| Formula | Case | Theory | Remark | Reaction energy (electronic) [eV] | Gibbs free energy of reaction at 200 °C and 1 bar partial pressure of each gas [eV] | Gibbs free energy of reaction at 300 °C and 1 bar partial pressure of each gas [eV] | Gibbs free energy of reaction at 400 °C and 1 bar partial pressure of each gas [eV] |
|---|---|---|---|---|---|---|---|
| reaction 5 Ti(N(CH3)2)2Cl2(g) + 19 SiH2Cl2(g) → Ti5Si3(s) + 16 SiHCl3(g) + 10 CH3NCH2(g) + 16 H2(g) | - | optB88-vdW//rev-vdW-DF2 | this method missed its lab check, putting depositions too far uphill | 16.83 | 4.79 | 2.75 | 0.66 |
| reaction [Cu(iPr-amd)]2(g) → 2 Cu(s) + 15/2 C(s) + 2 N2(g) + 17/2 CH4(g) | iPr-amd: N,N'-diisopropylacetamidinate | rev-vdW-DF2 | this method missed its lab check, putting depositions too far uphill | -4.00 | -11.11 | -12.42 | -13.70 |
| the reaction 3 ZrI4(g) + 2 SiCl4(g) + 6 H2(g) → ZrSi2(s) + 2 ZrCl4(g) + 12 HI(g) | - | rev-vdW-DF2 | this method missed its lab check, putting depositions too far uphill | 8.09 | 5.42 | 4.94 | 4.47 |
| reaction Rh(acac)(cod)(g) + 22 HCOOH(g) → Rh(s) + 35 CO(g) + 41/2 H2(g) + 11 H2O(g) | acac: acetylacetonate, cod: 1,5-cyclooctadiene | RPBE//rev-vdW-DF2 | this method missed its lab check, putting depositions too far uphill | 32.49 | -3.36 | -9.54 | -15.73 |
| reaction [CuI]3(g) → 3 CuI(s) | - | rev-vdW-DF2 | this method missed its lab check, putting depositions too far uphill | -1.63 | -0.72 | -0.54 | -0.37 |
| the reaction 3 WOF4(g) + 3 CO(g) → W(s) + 2 WF6(g) + 3 CO2(g) | - | r2SCAN+rVV10//rev-vdW-DF2 | this method missed its lab check, putting depositions too far uphill | -1.84 | -0.45 | -0.21 | 0.04 |
| reaction TiCpCl3(g) + 7 SiH2I2(g) → TiSi2(s) + CpH(g) + 7/2 SiI4(g) + 3/2 SiCl2(g) + 13/2 H2(g) | - | RPBE//rev-vdW-DF2 | this method missed its lab check, putting depositions too far uphill | 3.17 | 0.95 | 0.54 | 0.12 |
| reaction Ir(C2H4)2(acac)(g) → Ir(s) + C2H4(g) + 5/2 C2H2(g) + 2 CO(g) + 3 H2(g) | acac: acetylacetonate | rev-vdW-DF2 | this method missed its lab check, putting depositions too far uphill | 8.60 | 2.30 | 1.20 | 0.10 |
| the reaction Ru(dmbd)(CO)3(g) + 12 H2O(g) → Ru(s) + 6 CO2(g) + 3 CO(g) + 17 H2(g) | dmbd: 2,3-dimethylbutadiene | rev-vdW-DF2 | this method missed its lab check, putting depositions too far uphill | 8.95 | -1.31 | -2.78 | -4.29 |
| deposition of HfSi$_2$(s) from HfBr$_4$(g) and 4 SiH$_4$(g), releasing 2 SiBr$_2$(g) and 8 H$_2$(g) | - | r2SCAN+rVV10//rev-vdW-DF2 | this method missed its lab check, putting depositions too far uphill | 3.85 | 0.80 | 0.23 | -0.35 |
| reaction Ti(CH3)2Cp2(g) + (CH3)2NNH2(g) → TiN(s) + 2 CpH(g) + CH3NCH2(g) + CH3(g) + CH4(g) | - | optB88-vdW//rev-vdW-DF2 | this method missed its lab check, putting depositions too far uphill | -0.34 | -2.89 | -3.35 | -3.80 |
| reaction 2 MoF5(g) + 10/3 (CH3)3CNH2(g) → Mo2N(s) + 10/3 CH3C(CH2)CH3(g) + 7/6 N2(g) + 10 HF(g) | - | optB88-vdW//rev-vdW-DF2 | this method missed its lab check, putting depositions too far uphill | 5.74 | -0.93 | -2.17 | -3.42 |
| reaction 2 [AlH(CH3)2]2(g) + 1/3 [CuI]3(g) → CuAl(s) + 2 Al(CH3)3(g) + Al(CH3)2I(g) + 2 H2(g) | - | optB88-vdW//rev-vdW-DF2 | this method missed its lab check, putting depositions too far uphill | 0.13 | -1.79 | -2.15 | -2.52 |
| reaction Mo((CH3)3CN)2Cl2(g) + 3/2 CH3OH(g) → Mo(s) + 2 CH3C(CH3)NH(g) + 3/2 CO(g) + 2 CH4(g) + 2 HCl(g) | - | optB88-vdW//rev-vdW-DF2 | this method missed its lab check, putting depositions too far uphill | 3.41 | -0.64 | -1.37 | -2.10 |
| deposition of MoSi$_2$(s) from MoI$_4$(g) and 2 Si$_2$H$_6$(g), releasing 2 SiI$_2$(g) and 6 H$_2$(g) | - | r2SCAN+rVV10//rev-vdW-DF2 | this method missed its lab check, putting depositions too far uphill | -0.37 | -3.25 | -3.78 | -4.33 |
| reaction Cu(hfac)(cod)(g) + 1/2 N2H4(g) → Cu(s) + Hhfac(g) + cod(g) + 1/2 NHNH(g) | Hhfac: hexafluoroacetylacetone (enol), cod: 1,5-cyclooctadiene, hfac: hexafluoroacetylacetonate | r2SCAN+rVV10//rev-vdW-DF2 | this method missed its lab check, putting depositions too far uphill | 0.81 | -0.12 | -0.29 | -0.46 |
| reaction Co(iPr-amd)2(g) + 2 SiH4(g) → CoSi2(s) + 4 CH3CCH(g) + 2 CH3CN(g) + 10 H2(g) + N2(g) | iPr-amd: N,N'-diisopropylacetamidinate | r2SCAN+rVV10//rev-vdW-DF2 | this method missed its lab check, putting depositions too far uphill | 12.69 | 1.05 | -0.95 | -2.97 |
| the reaction NiCp(NO)(g) + 2 SiH2I2(g) → NiSi(s) + CpH(g) + SiI4(g) + 1/2 H2(g) + 1/2 N2(g) + H2O(g) | - | RPBE//rev-vdW-DF2 | this method missed its lab check, putting depositions too far uphill | -3.10 | -3.42 | -3.51 | -3.61 |
| reaction 1/2 [Al(N(CH3)2)3]2(g) + Ni(CH2CHCH2)2(g) → NiAl(s) + 3 CH3NCH2(g) + 2 C2H2(g) + 3/2 H2(g) + 2 CH3(g) | - | optB88-vdW//rev-vdW-DF2 | this method missed its lab check, putting depositions too far uphill | 10.64 | 4.37 | 3.26 | 2.15 |
| reaction CoCp2(g) + CH3CH2OH(g) → Co(s) + 2 CpH(g) + CH3CHO(g) | - | r2SCAN+rVV10//rev-vdW-DF2 | this method missed its lab check, putting depositions too far uphill | 0.76 | -0.14 | -0.30 | -0.46 |
| conversion of 3 gaseous Ni(CO)$_4$ and one gaseous Al(CH$_3$)$_3$ into solid Ni$_3$Al, 12 gaseous CO and 3 gaseous CH$_3$ | - | r2SCAN+rVV10//rev-vdW-DF2 | this method missed its lab check, putting depositions too far uphill | 12.07 | 4.14 | 2.66 | 1.20 |
| deposition of solid Pt by PtF$_6$(g) + Al(CH$_3$)$_3$(g) → Pt(s) + AlF$_3$(g) + 3 CH$_3$F(g) | - | optB88-vdW//rev-vdW-DF2 | this method missed its lab check, putting depositions too far uphill | -10.93 | -11.93 | -12.16 | -12.37 |
| reaction 2 Ni(acac)2(g) + 14 Al(CH3)2Cl(g) + 13/2 H2(g) → Ni2Al3(s) + 4 Al(acac)(CH3)2(g) + 7 Al(CH3)Cl2(g) + 13 CH4(g) | acac: acetylacetonate | r2SCAN+rVV10//rev-vdW-DF2 | this method missed its lab check, putting depositions too far uphill | -20.46 | -18.47 | -18.28 | -18.06 |
| reaction TiCpCl3(g) + 3 Al(C2H5)3(g) → TiAl(s) + AlCp(g) + AlCl3(g) + 9 C2H4(g) + 9/2 H2(g) | - | optB88-vdW//rev-vdW-DF2 | this method missed its lab check, putting depositions too far uphill | 9.82 | 1.38 | -0.10 | -1.56 |